1. ordered GeS0.25Se0.25Te0.5 (#25): rev-vdW-DF2 (remark: doubtful: the gap is so narrow that the bands may be inverted) hole mass (harmonic mean over directions) 0.081 m_e
2. Cd3Mg3S3TeSe2 (#157): LDA hole mass (harmonic mean over directions) 0.442 m_e, highest zone-centre vibration of the computed cell 348.5 cm⁻¹, energy of mixing from MgCdSTe and MgCdSSe in the P3m1 structure -2.087 meV/atom
3. HfSn5C6 (hafnium tin carbide) (#157): GGA-PBE hole mass (harmonic mean over directions) 0.408 m_e
4. TiNiSi (titanium nickel silicide) (#216): GGA-PBEsol hole mass (harmonic mean over directions) 1.125 m_e
5. tellurobismuthite (Bi2Te3): rev-vdW-DF2 (remark: doubtful: the gap is so narrow that the bands may be inverted) hole mass (harmonic mean over directions) 0.083 m_e [experimental value: hole mass 0.2 m_e (300 K)]
6. Rb2Bi2Al2O7 (rubidium bismuth aluminum oxide) (#164): GGA-PBE (remark: doubtful) hole mass (harmonic mean over directions) 2.041 m_e
7. ordered ZrBr1.5Cl2.5 (#1): LDA (remark: doubtful) hole mass (harmonic mean over directions) 2.113 m_e
8. ZrGeSi4N8 (#6): LDA (remark: doubtful) hole mass (harmonic mean over directions) 1.433 m_e
9. In2Ga3AlAs6 (indium gallium aluminum arsenide) (#8): GGA-PBEsol (remark: doubtful: the gap is so narrow that the bands may be inverted) hole mass (harmonic mean over directions) 0.054 m_e
10. CSi11 (#5): GFN1-xTB (tight binding) hole mass (harmonic mean over directions) 0.377 m_e
11. Ca6Ge2SO (C2/m): LDA hole mass (harmonic mean over directions) 0.162 m_e, shear modulus (Hill average) 23.53 GPa, Young's modulus (Hill average) 61.51 GPa, Poisson's ratio (Hill average) 0.307, longitudinal speed of sound in a polycrystal 5.233 km/s, transverse speed of sound in a polycrystal 2.760 km/s
12. In2GaAl3P3As3 (Cm): GGA-PBEsol hole mass (harmonic mean over directions) 0.209 m_e, shear modulus (Hill average) 38.28 GPa, Young's modulus (Hill average) 97.58 GPa, highest zone-centre vibration of the computed cell 414.7 cm⁻¹, energy of mixing from GaAlPAs and InAlPAs in the R3m structure -2.830 meV/atom, Poisson's ratio (Hill average) 0.275
13. Cd2HF3 (#224): GGA-PBE hole mass (harmonic mean over directions) 0.829 m_e
14. ordered In0.5Ga0.5S0.5Se0.5 (#186): LDA hole mass (harmonic mean over directions) 0.224 m_e, shear modulus (Hill average) 18.66 GPa, Young's modulus (Hill average) 47.22 GPa, elastic constant C11 92.21 GPa, elastic constant C12 27.56 GPa
15. ordered BiSbSe1.5Te1.5 (#6): PBE+D3(BJ) (remark: doubtful: the gap is so narrow that the bands may be inverted) hole mass (harmonic mean over directions) 0.121 m_e
16. ordered Sn0.5Ge0.5S (#26), sheet, 2 ML: LDA hole mass (harmonic mean over directions) 0.329 m_e
17. Ge3SSeTe (#8): LDA (remark: doubtful) hole mass (harmonic mean over directions) 0.072 m_e
18. ordered Hf0.5Ti0.5NBr (#11): PBE+D3(BJ) (remark: doubtful) hole mass (harmonic mean over directions) 0.465 m_e
19. PbZnO2 (lead zinc oxide) (#99), sheet, 2 ML: GGA-PBE hole mass (harmonic mean over directions) 0.540 m_e
20. ordered Sn0.5Si0.5O2 (#109): GGA-PBE hole mass (harmonic mean over directions) 1.449 m_e
21. ordered In0.5Ga0.5Se (#164): PBE+D3(BJ) hole mass (harmonic mean over directions) 0.138 m_e, shear modulus (Hill average) 16.02 GPa, Young's modulus (Hill average) 40.39 GPa, elastic constant C11 73.91 GPa, elastic constant C12 22.39 GPa
22. ordered W0.5Mo0.5Se2 (#12): r2SCAN+rVV10 hole mass (harmonic mean over directions) 0.899 m_e
23. ordered ZnSe0.5Te0.5 (#156): GLLB-SC hole mass (harmonic mean over directions) 0.261 m_e
24. Hf2SSe3 (Pm), sheet, 1 layer: rev-vdW-DF2 hole mass (harmonic mean over directions) 0.186 m_e
25. ordered Na0.75Li0.25NbO3 (#146): GGA-PBE hole mass (harmonic mean over directions) 3.229 m_e, energy of mixing from LiNbO3 and NaNbO3 in the R-3 structure 5.549 meV/atom
26. ordered Mg0.5Zn0.5Se (#160): PBEsol+D3(BJ) hole mass (harmonic mean over directions) 0.299 m_e
27. ordered SnS0.5Se1.5 (#11), sheet, 1-layer: r2SCAN+D3(BJ) hole mass (harmonic mean over directions) 0.357 m_e
28. LaLuAl2O6 (lanthanum lutetium aluminum oxide) (#146): rSCAN (remark: doubtful) hole mass (harmonic mean over directions) 1.700 m_e
29. Mg3Cd2Zn3S8 (Cmm2): r²SCAN hole mass (harmonic mean over directions) 0.561 m_e
30. ordered Cd0.25Mg0.75O (#38): RPBE+D3 hole mass (harmonic mean over directions) 1.343 m_e
31. ordered YTa0.5Nb0.5O4 (#5): r²SCAN hole mass (harmonic mean over directions) 1.818 m_e, highest zone-centre vibration of the computed cell 817.2 cm⁻¹, energy of mixing from YNbO4 and YTaO4 in the C2/c structure 0.305 meV/atom
32. ZrSiN2O (#8): GGA-PBEsol hole mass (harmonic mean over directions) 1.427 m_e